{"compound": "BeO", "space_group": "I4/m", "method": "DFT-r2SCAN", "magnitude of CQ(O) [MHz]": 1.18, "position of the highest-frequency peak in the oxygen NQR spectrum [MHz]": 0.324}
{"compound": "Heusler Ru2MnSi", "method": "DFT-r2SCAN", "⟨V_Bader⟩(Ru) [Å3]": 15.5, "⟨V_Bader⟩(Mn) [Å3]": 9.1, "⟨V_Bader⟩(Si) [Å3]": 10.8}
{"compound": "Cu2HgO4", "space_group": "I41/amd", "method": "DFT-r2SCAN", "⟨V_Bader⟩(Cu) [Å3]": 9.3, "⟨V_Bader⟩(Hg) [Å3]": 19.9, "⟨V_Bader⟩(O) [Å3]": 12.2}
{"compound": "La2Ni7Ga12", "space_group": "P-6", "method": "DFT-r2SCAN", "DOS at EF [per eV per atom]": 0.27}
{"compound": "InGeF5", "space_group": "C2/m", "method": "r²SCAN+rVV10", "magnitude of CQ(Ge) [MHz]": 47.0, "position of the highest-frequency peak in the germanium NQR spectrum [MHz]": 7.66}
{"compound": "Cs2NaCmI6", "space_group": "Fm-3m", "method": "r²SCAN+rVV10", "nearest-neighbour distance d(Cm–I) [Å]": 3.04, "Na–I nearest-neighbor distance [Å]": 3.06, "Cs–I nearest-neighbor distance [Å]": 4.31}
{"compound": "C14H28CoN2O12", "space_group": "P-1", "method": "r²SCAN+U+rVV10", "calculated band-gap energy [eV]": 3.28}
{"compound": "C8H7NdO9", "space_group": "P-1", "method": "r²SCAN+rVV10", "conduction-band effective mass [mₑ]": 3.30}
{"compound": "K2BO2(OH)", "space_group": "Pnma", "method": "DFT-HSE06", "calculated smallest direct gap [eV]": 5.30, "calculated energy gap including spin-orbit interaction [eV]": 5.30}
{"compound": "Ba2PtSbN", "space_group": "P4/mmm", "method": "r²SCAN+rVV10", "CIE L*": 72, "a* value": -2, "CIE b*": 11, "C*ab": 12}
{"compound": "CuMnScSe3", "space_group": "P21/m", "method": "DFT-r2SCAN", "3d-projected electron count per Cu site in the occupied bands": 9.7, "normalized first moment of the occupied Cu 3d projected density of states about the VBM [eV]": -2.70, "3d-projected electron count per Mn site in the occupied bands": 5.3, "normalized first moment of the occupied Mn 3d projected density of states about the VBM [eV]": -3.72, "3d-projected electron count per Sc site in the occupied bands": 1.7, "4p-projected electron count per Se site in the occupied bands": 4.9}
{"compound": "LaY2Mg3Pt3", "space_group": "Amm2", "method": "DFT-r2SCAN", "hyperbolic spectral bandwidth Δ(ħω) [eV]": 0.00, "⟨ε2^inter⟩ (800–2500 nm)": 40}
{"compound": "Ti2N", "space_group": "R-3m", "method": "DFT-r2SCAN", "Ti 3d partial density of states at the Fermi level per eV per Ti atom": 0.56, "N 2p partial density of states at the Fermi level per eV per N atom": 0.047}
{"compound": "CaScIn", "space_group": "P63/mmc", "method": "DFT-r2SCAN", "formation energy from the elements [eV per atom]": -0.42}
{"compound": "NaSbF6", "space_group": "Fm-3m", "method": "DFT-r2SCAN", "⟨V_Bader⟩(Na) [Å3]": 8.2, "⟨V_Bader⟩(Sb) [Å3]": 8.1, "⟨V_Bader⟩(F) [Å3]": 17.3}
{"compound": "Rb3Na2UF9", "space_group": "P-3m1", "method": "r²SCAN+U", "depth of the other spin channel's band edge below the valence band maximum [eV]": 1.80, "opposite-spin conduction band edge above the CBM [eV]": 0.60}